Formula; Case; Functional; Remark; Result
reaction ScCp2Cl* + SiH3* → ScCp2* + SiH3Cl* on Sc/Si-terminated ScSi(010) (axes c < a < b); -; rev-vdW-DF2; this method missed its lab check; activation barrier from the separately adsorbed reactants 1.56 eV
the reaction CH3C(CH2)(CH3)NH2* + O* → CH3C(CH)(CH3)NH2* + OH* on W(110); -; optB88-vdW//rev-vdW-DF2; the same calculation in rev-vdW-DF2 missed its lab check; activation barrier from the separately adsorbed reactants 1.38 eV
ZrF2* + H* → ZrF* + HF* step on the Si-terminated ZrSi2 (021) surface (cell axes ordered c < a < b); -; RPBE//rev-vdW-DF2; "the saddle is only one stage's, and another may be higher; DFT didn't follow the whole path"; activation barrier from the separately adsorbed reactants 1.79 eV
elementary step SiI* + H* → HI* + Si* on CoSi2(110) with mixed Co/Si termination; -; RPBE//rev-vdW-DF2; only an estimate, as no saddle converged; activation barrier from the separately adsorbed reactants 1.58 eV
elementary step cyclo[C(CH)CCCHCH(O)]* + O* -> cyclo[C(CH)CCCCH(O)]* + OH* on the Ir(100) surface; -; r2SCAN+rVV10//rev-vdW-DF2; the same calculation in rev-vdW-DF2 missed its lab check; activation barrier from the separately adsorbed reactants 1.44 eV
NiCl2* + Si* → NiCl* + SiCl* on Ni(111); -; rev-vdW-DF2; "this method missed its lab check; the saddle is only one stage's, and another may be higher; a lower minimum lies just before the saddle; DFT didn't follow the whole path"; activation barrier from the separately adsorbed reactants 0.16 eV
Rh(CH2CHCH2)(CO)2* + O* → Rh(CH2CHCH2)(CO)* + CO2* on Rh(111) (7.9 O/nm² precoverage); in-plane cell area 1.01 nm²; RPBE//rev-vdW-DF2; "the layer rearranges into a higher form than its reference, and a lower one may exist; the search may have missed a lower arrangement of the layer"; activation barrier from the separately adsorbed reactants 1.38 eV
reaction NiCl2* + Si* → NiCl* + SiCl* on Ni-terminated δ-Ni2Si(100) (axes b < a < c) precovered with 13.4 Si per nm²; in-plane cell area 1.05 nm²; rev-vdW-DF2; "this method missed its lab check on clean surfaces' barriers; the surface itself rearranges; it may split as it lands; the barrier may be too low, as DFT didn't follow the whole path"; activation barrier from the separately adsorbed reactants 0.27 eV
reaction TiCpCl3* + H* → TiCpCl2* + HCl* on Si-terminated C54-TiSi2(111) precovered with 13.9 H per nm²; in-plane cell area 1.36 nm²; RPBE//rev-vdW-DF2; "the surface itself rearranges; may include a further rebuilding of the surface"; activation barrier from the separately adsorbed reactants 1.51 eV
N2H4* + O* → NH2NH* + OH* on Ru(0001) (5.9 O/nm² precoverage); in-plane cell area 1.02 nm²; rev-vdW-DF2; this method missed its lab check on clean surfaces' barriers; activation barrier from the separately adsorbed reactants 0.40 eV
the reaction Al(CH3CH(CH2)CH3)2* + Ti(CH3)Cl3* → Al(CH3CH(CH2)CH3)2Cl* + Ti(CH3)Cl2* on Al-terminated Al3Ti(110); -; rev-vdW-DF2; "this method missed its lab check; only an estimate, as no saddle converged"; activation barrier from the separately adsorbed reactants 0.51 eV
the reaction ZrCp2Cl2* + AlH3* → ZrCp2Cl* + AlH3Cl* on Al-terminated D023-ZrAl3(110); -; RPBE//rev-vdW-DF2; -; activation barrier from the separately adsorbed reactants 1.09 eV
the reaction RhCl(CO)2* + H* → Rh(CO)2* + HCl* on Al/Rh-terminated RhAl(110) precovered with 11.9 H per nm²; 1.01 nm² cell; r2SCAN+rVV10//rev-vdW-DF2; the same calculation in rev-vdW-DF2 missed its lab check on clean surfaces' barriers; activation barrier from the separately adsorbed reactants 1.39 eV
MoO2F2* + B* → MoO2F* + BF* on Mo(110) (23.2 B/nm² precoverage); in-plane cell area 1.12 nm²; optB88-vdW//rev-vdW-DF2; the same calculation in rev-vdW-DF2 missed its lab check on clean surfaces' barriers; "activation barrier from the separately adsorbed reactants 1.21 eV; energy of the transition state less that on the clean surface, both relative to the gas 2.18 eV"
reaction HfCp2Cl2* + H* → HfCp2Cl* + HCl* on Hf/N-terminated HfN(100); -; rev-vdW-DF2; "this method missed its lab check; only an estimate, as no saddle converged; a reactant or product has no intact minimum"; activation barrier from the separately adsorbed reactants 2.13 eV
reaction Ta((CH3)3CN)(N(CH3)2)2(NH)* + H* → Ta((CH3)3CN)(N(CH3)2)(NH)* + HN(CH3)2* on N-terminated ε-TaN(10-11); -; RPBE//rev-vdW-DF2; -; activation barrier from the separately adsorbed reactants 2.47 eV